DFT results

MACE-MPA-0 (machine-learned potential) predicts that HfCo6Zn5 (Cmmm) has a bulk modulus B_0 of 164 GPa. GGA-PBEsol predicts that Co substituting for Rh (Co_Rh) in RhPt5In2 (Pbam) (on 1 of 4 sublattice sites) has a DOS within ~0.4 eV of E_F of 0.792 states/eV per atom, a spin polarization near the Fermi level of -7.85 %, a total spin magnetic moment of the cell of 2.284 Bohr magnetons and a largest local magnetic moment (spin contribution) of 1.709 Bohr magnetons. r²SCAN predicts that Co substituting for vanadium (Co_V) in calcium orthovanadate (Ca3V2O8) (C2/m) (on 1 of 8 sublattice sites) has a total spin magnetic moment of the cell of 4 Bohr magnetons and a largest local magnetic moment (spin contribution) of 2.354 Bohr magnetons. HSE predicts that a neutral H interstitial in UV2O6 (P-31m) (27-atom cell) (remark: doubtful) has a DOS within ~0.4 eV of E_F of 0.023 states/eV per atom and a spin polarization near the Fermi level of 100 %. DFT-LDA gives a film with its surfaces parallel to the (001) planes of Cr2ZrS4 (~11 Å thick, indexed on the ordered crystal's axes, outermost S replaced by Te) a DOS within ~0.2 eV of E_F of 0.624 states/eV per atom, a spin polarization near the Fermi level of 6.59 % and a largest local magnetic moment (spin contribution) of 1.548 Bohr magnetons. r²SCAN gives HfNb2B4 (Immm) an a-axis lattice constant of 3.159 Å, a b-axis lattice constant of 3.358 Å, a c of 14.17 Å, a density of 9.006 g/cc, a mean nearest-neighbour distance of 2.093 Å and a Hf–neighbour distance averaged over the 12 closest atoms of 2.495 Å. HSE predicts that Ta substituting for Sn in L12 Ni3Sn (Pm-3m) (1 in 8) has a DOS within ~0.4 eV of E_F of 0.278 states/eV per atom. r2SCAN+rVV10 gives a (0001)-oriented surface of Zr3N2 (R-3c) (10.4 Å thick film) (remark: doubtful: it includes the strain energy of another functional's geometry) a surface energy σ of 2.85 J m⁻². HSE predicts that CsRbNa2S2 (P4mm) has an atomic volume of 29.3 A^3/atom. r2SCAN+SOC predicts that a (0001)-oriented surface of hafnium digermanide (HfGe2) (P6_222) (21.0 Å thick film) has a DOS within ~0.2 eV of E_F of 0.424 states/eV per atom. MVS gives Si substituting for Ge (Si_Ge) (next to 4 Ge and 4 Sn) in Sn3Ge2 (Cm) (25% Si substitution) a DOS within ~0.4 eV of E_F of 0.367 states/eV per atom. SOGGA gives F substituting for O (F_O) in La5Sn3O (Fmmm) (on 1 of 4 sublattice sites) (remark: doubtful: it includes the strain energy of another functional's geometry) an energy of substitution of 0.51 eV. GGA-PBEsol gives Li substituting for Si (site 4 of 8) in 24R-SiC (R3m) (12.5% Li) (remark: doubtful) a total spin magnetic moment of the cell of 0.500 Bohr magnetons and a largest local magnetic moment (spin contribution) of 0.256 Bohr magnetons. HSE gives Sb substituting for As in SrZrAs2O8 (C2/m) (1 in 6) an a-axis lattice constant of 8.599 Å, a b-axis lattice constant of 5.660 Å, a c of 7.624 Å, a mean distance between the dopant and its 4 nearest neighbours of 1.864 Å and an atomic volume change ΔΩ/Ω_0 of 1.369 %. r2SCAN+SOC gives Zn substituting for Al (Zn_Al) in Zr2AlSi2 (P-1) (on 1 of 6 sublattice sites) a DOS within ~0.4 eV of E_F of 0.389 states/eV per atom. DFT-LDA gives the (010) surface of MgHg2Se3 (Imm2) (12.9 Å film) a valence band maximum below the vacuum level of 5.80 eV.